Computed values

crystal & space group & system & functional & remark & result \\
\hline
NbSnS3Se & P3m1 & As substituting for S (site 6 of 6), 1 in 18 & vdW-DF-cx & doubtful: it includes the strain energy of another functional's geometry & ΔE$_{sub}$ 1.53 eV \\
V$_{2}$Ti$_{2}$O$_{7}$ & No. 12 & Al$_{\mathrm{Ti}}$ center, substituted fraction x = 1/6 & PBEsol & - & electronic DOS in a window of about ±0.4 eV centered on the Fermi energy 0.443 states/eV per atom; spin polarisation near the Fermi level 96.60 %; net spin magnetic moment per cell 11 μB; largest local magnetic moment (spin contribution) 1.478 μB \\
(100) CaMnSb$_{2}$ surface & No. 129 & 10.7 Å thick film & HSE06 & not the ground state & calculated band gap E$_{g}$ 0.00 eV \\
(100) RhPt$_{2}$Zn surface & No. 139 & 3.8 Å thick film & WC & - & calculated band gap E$_{g}$ 0.00 eV \\
Tl$_{2}$TeCl$_{4}$Br$_{2}$ & No. 87 & - & PET-OMat-S (machine-learned potential) & - & highest Gamma-point phonon wavenumber of the calculated cell 257.2 cm^-1 \\
Li$_{2}$FeAlO$_{4}$ & No. 31 & N$_{\mathrm{O}}$ center (site 2 of 3), substituted fraction x = 1/16 & PBEsol & doubtful & calculated maximum bandgap in the neighbourhood of the Fermi energy 0.659 eV; calculated E$_{gap}$ (HOMO-LUMO) 0.659 eV \\
Au$_{3}$Ag$_{2}$In$_{3}$ & No. 12 & neutral Ag$_{\mathrm{i}}$ center, simulation box of 24 atoms & r²SCAN & - & maximum atomic displacement in the host lattice 2.624 Å \\
ZrTi$_{2}$GeO$_{8}$ & No. 35 & neutral Ti$_{\mathrm{Ge}}$ center, simulation box of 48 atoms & HSE12s & - & calculated maximum bandgap in the neighbourhood of the Fermi energy 3.721 eV; calculated E$_{gap}$ (HOMO-LUMO) 3.721 eV \\
PdSe$_{6}$I$_{2}$ & No. 2 & ultrathin sheet, 4-layer & PET-OMat-S+D3(BJ) (machine-learned potential) & - & energy of cleavage 0.47 J/m² \\
Rb$_{3}$NbSe$_{3}$Te & No. 160 & - & HSE06 & - & calculated maximum bandgap in the neighbourhood of the Fermi energy 2.596 eV; calculated E$_{gap}$ (HOMO-LUMO) 2.596 eV \\
Pd$_{3}$Tl$_{2}$S$_{2}$ & No. 166 & Cd$_{\mathrm{Tl}}$ center (8-fold site), substituted fraction x = 1/8 & r²SCAN & - & electronic DOS in a window of about ±0.4 eV centered on the Fermi energy 0.473 states/eV per atom \\
Sc$_{6}$Zn$_{6}$SnSi$_{2}$ & No. 12 & - & PBEsol & - & reflectance R at λ = 589 nm 50.50 %; optical constant n at 589 nm 3.106; k (589 nm) 2.871; optical constant n at 193 nm 1.220; k (193 nm) 2.377 \\
Mg$_{3}$Nb$_{6}$O$_{11}$ & No. 164 & Rh$_{\mathrm{Mg}}$ center (4-fold site), substituted fraction x = 1/6 & r²SCAN & - & ΔE$_{sub}$ 6.17 eV \\
InAlSb2 & R3m & (11-20) surface, 11.2 Å film & PBEsol & - & γ$_{surf}$ 0.51 J/m² \\
(11$\bar{2}$0) NbCu$_{2}$ surface & No. 191 & 10.6 Å thick film & PBEsol & - & electronic DOS in a window of about ±0.2 eV centered on the Fermi energy 0.774 states/eV per atom \\
(100) rutile PbO$_{2}$ surface & - & 7.5 Å thick film & r²SCAN & - & conduction band minimum below the vacuum level 7.13 eV \\
In$_{4}$Al$_{2}$P$_{3}$As$_{3}$ & No. 25 & neutral As$_{\mathrm{In}}$ center (site 3 of 4), 24-atom cell, μ$_{i}$ = μ$_{i}$(pure element) & r²SCAN & - & defect formation energy 2.13 eV \\
Na3BrI2 & I4/mmm & - & PBEsol & - & lowest zone-centre optic mode frequency (negative when imaginary) 34.34 cm^-1; average ε$_{∞}$ 3.298; static refractive index n(0) averaged over directions 1.816; optical birefringence (extraordinary minus ordinary) -0.009 \\
B-V2O5 & C2/c & Re substituting for V, 1 in 8 & r²SCAN & doubtful & ΔE$_{sub}$ 2.49 eV \\
CaSn$_{2}$Bi$_{2}$ & No. 63 & neutral V$_{\mathrm{Sn}}$ center (site 1 of 2), simulation box of 30 atoms & MS-B86bl & - & electronic DOS in a window of about ±0.4 eV centered on the Fermi energy 0.489 states/eV per atom \\
RuPd$_{2}$Pt$_{6}$ & No. 71 & - & vdW-DF2 & doubtful & electronic DOS in a window of about ±0.4 eV centered on the Fermi energy 1.518 states/eV per atom; largest local magnetic moment (spin contribution) 1.861 μB; alloy formation enthalpy from the I4/mmm parent compounds RuPt$_{8}$ and RuPd$_{8}$ -22.72 meV atom⁻¹ \\
(11$\bar{2}$0) ZnGeN$_{2}$ surface & No. 160 & 8.0 Å thick film & r²SCAN & - & ionisation energy 5.55 eV \\
TiVMo$_{2}$N$_{4}$ & No. 187 & - & r²SCAN & - & electronic DOS in a window of about ±0.2 eV centered on the Fermi energy 0.402 states/eV per atom \\
In$_{2}$ZrSe$_{3}$ & No. 11 & As$_{\mathrm{Se}}$ center (3-fold site), substituted fraction x = 1/12 & r²SCAN+rVV10 & - & ΔE$_{sub}$ 1.26 eV \\